Simulation summary

MoSi2-type Au2Al (space group I4/mmm), (101) surface, 12.4 Å film by HISS -> mean density of states in a window of roughly ±0.2 eV centred on EF 0.187 states/eV per atom
(0001)-oriented Pd2Ga2Al surface (space group P-3m1), 10.3 Å film by rev-vdW-DF2 -> mean density of states in a window of roughly ±0.2 eV centred on EF 0.307 states/eV per atom
trinickel phosphide (space group Cmcm) by hybrid DFT (HSE06) -> mean density of states in a window of roughly ±0.2 eV centred on EF 0.287 states/eV per atom
(110)-oriented CaScHf2N4 surface (space group Imma), 11.4 Å film by DFT (PBEsol) -> mean density of states in a window of roughly ±0.2 eV centred on EF 0.121 states/eV per atom
CoPd2Ni (space group R3m), (11-20) surface, 5.3 Å film by DFT (r2SCAN) -> mean density of states in a window of roughly ±0.2 eV centred on EF 0.701 states/eV per atom, spin polarisation in the vicinity of the Fermi level -60.05 %, maximum local spin moment 2.261 Bohr magnetons
(0001)-oriented Ca2RuZn6 surface (space group P-3m1), 11.6 Å film by DFT-LDA -> mean density of states in a window of roughly ±0.2 eV centred on EF 0.480 states/eV per atom
(110)-oriented Pd5Ag4Zn surface (space group P4/mmm), 4.0 Å film by rev-vdW-DF2 -> mean density of states in a window of roughly ±0.2 eV centred on EF 0.626 states/eV per atom
(110)-oriented Ni5Ga4Al surface (space group P4/mmm), 6.1 Å film by DFT (PBEsol) -> mean density of states in a window of roughly ±0.2 eV centred on EF 0.600 states/eV per atom
TiIrPdCu (space group F-43m) by HSE12s -> mean density of states in a window of roughly ±0.2 eV centred on EF 0.234 states/eV per atom, average band velocity magnitude at EF 4.905 10⁵ m/s
Ti4Fe5Ga (space group P4/mmm), (101) surface, 8.6 Å film by r²SCAN+rVV10 (remark: doubtful) -> mean density of states in a window of roughly ±0.2 eV centred on EF 0.620 states/eV per atom, spin polarisation in the vicinity of the Fermi level -5.63 %, maximum local spin moment 3.019 Bohr magnetons
(100)-oriented W2CoPt surface (space group I4/mmm), 9.4 Å film by HSE03+SOC -> mean density of states in a window of roughly ±0.2 eV centred on EF 0.624 states/eV per atom
Mg2Sc2Pd (space group I4/mmm), (110) surface, 4.6 Å film by optB88-vdW (remark: doubtful) -> mean density of states in a window of roughly ±0.2 eV centred on EF 0.989 states/eV per atom
(010)-oriented BaSr2Ga2Si2 surface (space group Immm), 12.1 Å film by HSE12s -> mean density of states in a window of roughly ±0.2 eV centred on EF 0.417 states/eV per atom
(101)-oriented Ti4CuBi2 surface (space group I4/mcm), 8.7 Å film by DFT (r2SCAN) -> mean density of states in a window of roughly ±0.2 eV centred on EF 1.186 states/eV per atom
Ti2MoGe2Si4 (space group C222), (001) surface, 6.5 Å film by DFT (PBEsol) -> mean density of states in a window of roughly ±0.2 eV centred on EF 0.874 states/eV per atom
TiMo3 (space group Cmmm), (010) surface, 6.7 Å film by DFT (r2SCAN) -> mean density of states in a window of roughly ±0.2 eV centred on EF 1.244 states/eV per atom
CaMn2NP, film, in (100) orientation,, about 7 Å thick (on the ordered crystal's own axes) by DFT (r2SCAN) -> mean density of states in a window of roughly ±0.2 eV centred on EF 0.338 states/eV per atom, spin polarisation in the vicinity of the Fermi level -11.26 %, maximum local spin moment 2.672 Bohr magnetons
(001)-oriented VW2Si6 surface (space group C222), 19.3 Å film by TASK -> mean density of states in a window of roughly ±0.2 eV centred on EF 0.312 states/eV per atom
Nb5Ni (space group Cmmm) by DFT (r2SCAN) -> mean density of states in a window of roughly ±0.2 eV centred on EF 0.956 states/eV per atom
Nb2VAu (space group P4/mmm), (110) surface, 4.6 Å film by HISS -> mean density of states in a window of roughly ±0.2 eV centred on EF 0.552 states/eV per atom
Y2CoZn (space group Fm-3m), (110) surface, 7.2 Å film by DFT-LDA -> mean density of states in a window of roughly ±0.2 eV centred on EF 0.917 states/eV per atom
(10-11)-oriented Au6CuSn12 surface (space group R-3), 7.7 Å film by optB86b-vdW -> mean density of states in a window of roughly ±0.2 eV centred on EF 0.417 states/eV per atom
Pt2GaSi (space group P21/m) by WC -> mean density of states in a window of roughly ±0.2 eV centred on EF 0.237 states/eV per atom
Sc4GeTe4 (space group C2/m) by DFT (r2SCAN) -> mean density of states in a window of roughly ±0.2 eV centred on EF 0.088 states/eV per atom